Task: estimate the r2SCAN result for a (010) slab of orthorhombic PN2H (P212121) (N-terminated, with H beneath, from the bulk band edges).
Answer: ionization energy 7.46 eV

Q: What does HSE06 give for a (100) slab of orthorhombic Sc2W3O12 (O-terminated, with O and WO beneath, from the bulk band edges)?
A: The ionization energy is 9.45 eV.

Q: What does r²SCAN+rVV10 give for the (110) surface of Sr5TeSe4 (I4/m) (ending in SrSe over SrSe and SrSe, from the bulk band edges)?
A: The ionization energy is 4.68 eV.

Task: estimate the r2SCAN result for the (100) surface of Zn2BeO3 (Imm2) (ending in Zn2BeO3 over Zn2BeO3, from the bulk band edges).
Answer: ionization energy 6.12 eV